With PBEsol, we obtain for the band of the bend of OH bonded to Si (mixed with the Si-O stretch of OH bonded to Si; motion of the slab's own bonds; the higher in wavenumber of 2 such; one mode per cell) at the reacting site before the step Ga-O-H* + HfCl4 → Ga-O-HfCl3* + HCl (earlier: GaMe3 binds at O-H and loses Me as CH4, then H2O replaces the grafted group's Me with OH, releasing CH4 (twice)) on α-cristobalite SiO2(101) with 4.9 single silanols per nm² (1.6 nm² cell) (remark: not checked against measurements; another conformer than in r2SCAN+rVV10) an infrared intensity I<sub>⊥</sub> (per cell, field perpendicular to the surface plane) of 290 km/mol.

With PBEsol, we obtain for the band of the C-H stretch of CH3 bonded to N (mixed with the antisymmetric C-H stretch of CH3 bonded to N; the higher in wavenumber of 2 such; one mode per cell) at the reacting site after the step HfCp(NMe2)3 → Hf(C5H5)(NMe2)2* + NMe2* on bare Si(100), with buckled dimers (p(2×2)) (1.2 nm² cell) (remark: the product may have lower forms) a harmonic normal-mode frequency of 2913 cm^-1.

Calculations on one O atom on suspended monolayer graphene with a mono-F-terminated V6 vacancy (6 terminated rim atoms) with transition-state theory on r2SCAN+rVV10 (remark: not checked against measurements; only between two bound sites, not for getting free; rough, by a factor of ten or more; no tunnelling) yield a log10 of the rate constant in s⁻¹ for crossing the barrier through the sheet from the landing site at 25 °C of -6.8, a log10 ν₀ for crossing through the sheet from the landing site, 25 °C (ν₀ in s⁻¹) of 12.8, a log10 of the rate constant in s⁻¹ for crossing the barrier through the sheet from the landing site at 400 °C of 4.2 and a log10 ν₀ for crossing through the sheet from the landing site, 400 °C (ν₀ in s⁻¹) of 12.9.

With r2SCAN molecular dynamics, we obtain for the recoil ejection of In from the surface of bare In0.5Ga0.5As(110) (kick 25° from the outward normal at a random open azimuth to the In atom, which has 3 In-As bonds to the surface and lies 0.71 Å below the highest atom, 1.46 nm² cell at 0 K) (remark: not checked against measurements) an estimated outward kinetic energy E<sub>k</sub> retained by the indium atom after ejection by a recoil of 6.46 eV of 0.26 eV, an estimated outward kinetic energy E<sub>k</sub> retained by the indium atom after ejection by a recoil of 7.108 eV of 0.62 eV and an estimated outward kinetic energy E<sub>k</sub> retained by the indium atom after ejection by a recoil of 8.557 eV of 1.73 eV.